- Ru(0001) (clean surface), surface Ru atom (bonded to 9 Ru, and to S of the adsorbate; 0.1 Å above the adsorbate-free surface's top heavy atom; one of 2 alike) beside intact adsorbed MeSH, adsorbed at a surface density of 0.99 × 10¹⁴ per cm²: r²SCAN on r²SCAN+rVV10 geometries (remark: at best metastable, as a reacted form is lower) ground-state QTAIM charge of Ru 0.01 e, QTAIM charge of Ru in the presence of the core hole, including the hole's charge -0.27 e
- clean (110)-oriented RuAl surface, surface Ru atom (bonded to H, 6 Al and 4 Ru; level with the adsorbate-free surface's top heavy atom; one of 2 alike) beside reacted SiH2Cl2 (split into ClSi (on Ru), 2 × H (on Ru) and Cl (on Al and Ru)), adsorbed at a surface density of 1.00 × 10¹⁴ per cm²: r²SCAN on r²SCAN+rVV10 geometries (remark: other products may be lower) ground-state QTAIM charge of Ru -1.63 e, QTAIM charge of Ru in the presence of the core hole, including the hole's charge -1.49 e